Computed values

HSE06@PBE predicts that the (100) surface of Zr2O2STe (P21) (5.8 Å film) has a calculated smallest direct gap of 2.075 eV.
PBEsol predicts that the (10$\bar{1}$0) face of hexagonal Li$_3$P (No. 194) (3.6 Å thin film) has a mean distance to the nearest neighbour of 2.277 Å, a distance between the film's outermost nuclei of 2.683 Å and a shortest distance between two atoms of 2.217 Å.